Simulation summary

1. Ge6SiC (P3m1, No. 156), -1.2% biaxial strain in the (0001) plane: DFT-LDA density of states within about 0.2 eV of the Fermi energy 0.093 states/eV per atom
2. Au2In3P5 (P4/mmm, No. 123): MS1 power reflection coefficient at 589 nm 56.41 %, extinction coefficient at 589 nm 3.292, RI at 193 nm 1.098
3. Ag6SrAs2 (P4/mmm, No. 123): r2SCAN meta-GGA cell parameter a 4.244 Å, cell length c 10.03 Å, density ρ 8.133 g/cm3, average distance from each atom to its closest neighbor 2.811 Å, minimum distance from As to its nearest neighbors 2.701 Å, longest As–X distance (X = first-shell neighbor) 2.734 Å
4. PtAgKF6 (P312, No. 149), +1% biaxial strain in the (0001) plane: OFR2 mean atomic volume 17.1 Å³/atom
5. lanthanum lutetium oxide (Imma, No. 74): HSE06 hybrid DFT (remark: doubtful: it includes the strain energy of another functional's geometry) E_form -3.62 eV atom⁻¹
6. Co7CaO12 (Im-3, No. 204): PET-OMat-S (machine-learned potential) (remark: not the ground state) lowest zone-centre optic mode frequency (negative when imaginary) 120.1 cm^-1
7. Ga5NAs3Bi (R3m, No. 160): r2SCAN meta-GGA density ρ 6.001 g/cm3, average distance from each atom to its closest neighbor 2.335 Å, cell parameter a 3.948 Å, cell length c 48.98 Å, average of the 4 shortest interatomic distances from the Bi site 2.654 Å
8. Fe6NO (R-3): r2SCAN+rVV10 theoretical band gap 0.00 eV